{"compound": "Ba4PoTe3", "space_group": "Pm-3m", "method": "r2SCAN+D3(BJ)", "static dielectric constant": 11.4}
{"compound": "LaY2HfO", "space_group": "P4/mmm", "method": "PBEsol", "room-temperature resistivity [uOhm cm]": 50.1}
{"compound": "ordered Si0.5Ge0.125Sn0.375", "space_group": "R3m", "method": "r2SCAN", "cell volume per atom [Å^3/atom]": 25.6}
{"compound": "zeta-V4C3", "method": "vdW-DF2", "remark": "doubtful: it includes the strain energy of another functional's geometry", "E_f [eV/atom]": -0.46}